First-principles data

## one Pt atom on a substrate-free 1T-PtSe2 single layer with an isolated Se vacancy in the upper atomic plane of Se
HSE06+rVV10 on r2SCAN+rVV10 geometries results
remark: not checked against measurements
activation energy for passing through the sheet from above, starting from the landing site: 2.95 eV
Ea for penetration of the sheet from below, from the landing site: 0.72 eV

## one Ti atom on freestanding single-layer h-BN with an isolated N monovacancy
HSE06+rVV10 on r2SCAN+rVV10 geometries results
remark: not checked against measurements; a trap on the path costs more to leave
activation energy for passing through the sheet from above, starting from the landing site: 2.04 eV
Ea for penetration of the sheet from below, from the landing site: 2.04 eV

## one W atom on free-standing monolayer 1H-WS2 with a vacancy of one W and three of its S neighbours (cut from the upper face)
rev-vdW-DF2 on r2SCAN+rVV10 geometries results
remark: not checked against measurements; the top is a crossing of two electronic states; assumes that the spin changes freely; leaving the opening costs more
Ea for penetration of the sheet from below, from the landing site: 0.97 eV

## single Ru atom on freestanding pristine monolayer 1T-SnS2
RPBE on r2SCAN+rVV10 geometries results
remark: not checked against measurements; assumes that the spin changes freely
penetration barrier through the sheet from the landing site: 1.94 eV

## one chromium atom on an unsupported, defect-free monolayer of 1H-MoSe2
RPBE on r2SCAN+rVV10 geometries results
remark: not checked against measurements; assumes that the spin changes freely
penetration barrier through the sheet from the landing site: 1.50 eV

## single Au atom on free-standing ML 1H-WS2 with one empty S column
RPBE on r2SCAN+rVV10 geometries results
remark: not checked against measurements
penetration barrier through the sheet from the landing site: 4.54 eV

## one In atom on free-standing monolayer 1H-MoS2 with two neighbouring S vacancies in the upper face
RPBE on r2SCAN+rVV10 geometries results
remark: not checked against measurements
activation energy for passing through the sheet from above, starting from the landing site: 5.24 eV
Ea for penetration of the sheet from below, from the landing site: 5.01 eV

## one Na atom on a substrate-free 1T-HfS2 single layer with an isolated S vacancy in the upper atomic plane of S
HSE06+rVV10 on r2SCAN+rVV10 geometries results
remark: not checked against measurements
activation energy for passing through the sheet from above, starting from the landing site: 3.61 eV
Ea for penetration of the sheet from below, from the landing site: 3.41 eV

## one Se atom on free-standing monolayer h-BN with a single N vacancy, the relaxed defect's two sides differ, and one is called the upper
RPBE-D3(0) on r2SCAN+rVV10 geometries results
remark: r2SCAN+rVV10 missed the one such barrier measured; only between two bound sites, not for getting free; leaving the opening costs more; partly strain, at r2SCAN+rVV10's lattice constant
barrier to pass through the sheet from where it lands (from above): 3.58 eV
barrier to pass through the sheet from where it lands (from below): 3.58 eV

## one Cl atom on free-standing graphene with a six-atom hole (one ring) whose 6 rim atoms each carry one H
HSE06-D3(BJ) on r2SCAN+rVV10 geometries results
remark: r2SCAN+rVV10 missed the one such barrier measured; partly strain, at r2SCAN+rVV10's lattice constant
penetration barrier through the sheet from the landing site: 1.64 eV
E(TS) − E(sheet) − E(free atom) for passage through the sheet: 0.20 eV
energy relative to ½ Cl2 (at the transition state for passing through): 1.52 eV

## individual Cr atom on a free-standing 1H-WSe2 monolayer in which O occupies one Se site of the upper Se plane
rev-vdW-DF2 on r2SCAN+rVV10 geometries results
remark: not checked against measurements; assumes that the spin changes freely
activation energy for passing through the sheet from above, starting from the landing site: 1.71 eV
Ea for penetration of the sheet from below, from the landing site: 1.49 eV

## one Ta atom on a free-standing trigonal-prismatic (1H) MoTe2 monolayer missing one Te atom from its upper face
RPBE on r2SCAN+rVV10 geometries results
remark: not checked against measurements; leaving the opening costs more
activation energy for passing through the sheet from above, starting from the landing site: 2.17 eV
Ea for penetration of the sheet from below, from the landing site: 2.29 eV